Computed values

Q: What does DFT (LDA) give for Sb_Cu in L10 AuCu (site fraction 1/16) (remark: doubtful: it includes the strain energy of another functional's geometry)?
A: The substitution energy is 0.92 eV.

Task: estimate the r2SCAN+rVV10 result for I_Se (site 4 of 6) in Cd₅HgSe₆ (Cm) (site fraction 1/18) (remark: doubtful: it includes the strain energy of another functional's geometry).
Answer: substitution energy 0.80 eV

Task: estimate the r2SCAN+D3(BJ) result for Ge_As in La₂AsSe (Pmmn) (site fraction 1/8) (remark: doubtful: it includes the strain energy of another functional's geometry).
Answer: substitution energy 1.58 eV

Q: What does r2SCAN+SOC give for Si substituting for Bi in AuBiOS (Cmme) (1 in 8) (remark: doubtful: it includes the strain energy of another functional's geometry)?
A: The substitution energy is -1.22 eV.

Q: What does r2SCAN+SOC give for In_Si (4-fold site) in Sr₂Zn₄GeSi₃ (P-4m2) (site fraction 1/12)?
A: The substitution energy is -0.17 eV.

Task: estimate the DFT (LDA) result for Se_As in ordered ScAs₀.₂₅Sb₀.₇₅ (Cmmm) (site fraction 1/4) (remark: doubtful: it includes the strain energy of another functional's geometry).
Answer: substitution energy -0.86 eV

Q: What does WC give for Al_Zn (next to 3 S and 1 Te) in Zn₃S₂Te (R3m) (site fraction 1/12) (remark: doubtful: it includes the strain energy of another functional's geometry)?
A: The substitution energy is 0.83 eV.

Task: estimate the rVV10 result for S_Se (site 1 of 2) in Pd₃Se₄ (R-3m) (site fraction 1/16).
Answer: substitution energy -0.02 eV